DFT results

YAgOSe in R3̄m by LDA (remark: doubtful: it includes the strain energy of another functional's geometry) → formation enthalpy -2.09 eV per atom
calcium manganese nickel phosphide (CaMnNiP₂) in I4̄m2 by HSE06 (remark: doubtful: it includes the strain energy of another functional's geometry) → formation enthalpy -0.50 eV per atom
SrMgZnCuSi₂ in C2/m by r2SCAN → formation enthalpy -0.30 eV per atom
Cu₂GeSSe₂ in Cmc2₁ by PET-OMat-S (machine-learned potential) → formation enthalpy -0.25 eV per atom
ordered Sr₀.₈Ca₀.₂S in I4/mmm by r²SCAN+rVV10 → formation enthalpy -2.53 eV per atom
BiSb₃Se₄Cl₄ in Cm by LDA → formation enthalpy -0.60 eV per atom
Fe-Pt compound Fe₃Pt₂ in I4/mmm by PET-OMat-S (machine-learned potential) → formation enthalpy -0.15 eV per atom
titanium niobium nitride (Ti₇NbN₈) in R3̄m by r2SCAN → formation enthalpy -1.85 eV per atom
Sr-La-Rh compound Sr₂LaRh in R3m by PBEsol → formation enthalpy -0.25 eV per atom
Hf-Ta-Ir compound HfTa₅Ir₁₀ in P2/m by LDA (remark: doubtful: it includes the strain energy of another functional's geometry) → formation enthalpy -0.63 eV per atom
scandium nickel antimonide (ScNi₂Sb) in Fm3̄m by LDA → formation enthalpy -0.57 eV per atom
α-TcCl₃ by r²SCAN+D3(BJ) → formation enthalpy -0.96 eV per atom
Zr₈C₂SO in C2/m by MS-B86bl → formation enthalpy -1.00 eV per atom
calcium nickel antimonide (CaNiSb₂) in P4/nmm by r²SCAN+rVV10 → formation enthalpy -0.61 eV per atom
Y3PBi2 in P-3m1 by AM05 (remark: doubtful: it includes the strain energy of another functional's geometry) → formation enthalpy -1.15 eV per atom
Ni3B in Cmcm by PBEsol → formation enthalpy -0.27 eV per atom; vs measured: Ni3B (orthorhombic, Pnma): formation enthalpy = -88.9 kJ/mol (298 K)
Ti-Mo compound TiMo₃ in P2₁/m by PBEsol → formation enthalpy -0.15 eV per atom
titanium ruthenium nickel germanide (Ti₂RuNiGe₂) in Pmn2₁ by PET-OMat-S (machine-learned potential) → formation enthalpy -0.61 eV per atom
ordered In₀.₇₅Al₀.₂₅Sb in R3m by MS-B86bl → formation enthalpy -0.11 eV per atom
Au6InSn3 in Cmc21 by PBEsol → formation enthalpy -0.11 eV per atom
V₂CS₂ in P3̄m1 by rMS-RPBEl (remark: doubtful: it includes the strain energy of another functional's geometry) → formation enthalpy -0.70 eV per atom
tantalum molybdenum sulfide (TaMo₂S₆) in Cm, isolated sheet, 1-layer by r²SCAN+D3(BJ)-ATM → formation enthalpy -1.07 eV per atom
TaV2SnS8 in P2/m by LDA (remark: doubtful) → formation enthalpy -0.87 eV per atom
barium arsenide (BaAs) in P6̄2m by PET-OMat-S (machine-learned potential) → formation enthalpy -1.04 eV per atom